DFT-PBEsol predicts that a (110) slab of NiCs2O2 (I4/mmm) (film 9.2 angstroms in thickness) has a mean nearest-neighbour distance of 2.203 angstrom, a slab thickness d between the centres of the outermost atoms of 6.118 angstrom and a minimum atomic pair distance r_min of 1.684 angstrom.